Calculated properties

Rh3Ga/Rh(111) (ε = −2%, T = 285 °C); PBE; d-band centre -1.91 eV; lowest exchange energy with the second layer 0.03 eV; CO adsorption energy -1.89 eV; C-O stretch of atop CO 2030 cm⁻¹
PdAsSe(100) surface [P2_13]; r²SCAN; work function 5.04 eV